First-principles data

## Ca2TiO4 [P4122]
r2SCAN results
D_calc: 3.37 g/cc
atomization energy per atom: 6.21 eV atom⁻¹

## olivine-type LiScSiO4
r2SCAN results
D_calc: 3.20 g/cc
signed distance to the hull of all other phases (positive above): -14 meV atom⁻¹
atomization energy per atom: 6.32 eV atom⁻¹

## Fe4Co [C2/m]
r2SCAN results
D_calc: 8.14 g/cc
signed distance to the hull of all other phases (positive above): 8 meV atom⁻¹
atomization energy per atom: 4.78 eV atom⁻¹
total DOS at the Fermi energy: 0.48 per eV per atom

## Sc2GeTe4 [R-3m]
vdW-DF-cx results
D_calc: 5.65 g/cc
signed distance to the hull of all other phases (positive above): 59 meV atom⁻¹